Formula & Case & Method & Remark & Result \\
\hline
isolated neutral Ga–In atom pair & lowest-lying state found, taken as positive with the positive pole at In & scalar-relativistic r2SCAN & - & dipole moment with the atoms 1.3 Å apart -0.05 D; dipole moment with the atoms 1.4 Å apart 0.04 D; dipole moment with the atoms 1.5 Å apart 0.11 D; dipole moment with the atoms 1.6 Å apart 0.17 D; dipole moment with the atoms 1.8 Å apart 0.28 D; dipole moment with the atoms 2 Å apart 0.36 D \\
clean (0001) facet of Ru & reaction [C5H5N]* + Ru(PhEt)(Et-chd) → [C5H5N]Ru(PhEt)* + Et-chd (Ru(PhEt)(Et-chd) = (1-ethyl-1,4-cyclohexadiene)(ethylbenzene)ruthenium) at a full inhibitor layer of pyridine (bound by pyridine → pyridine*; 2.5 per nm²), less one molecule per cell,, supercell area of 1.57 nm² & optB88-vdW//r2SCAN+rVV10 & not checked against measurements & reaction energy from the separated reactants to the separated products -1.39 eV \\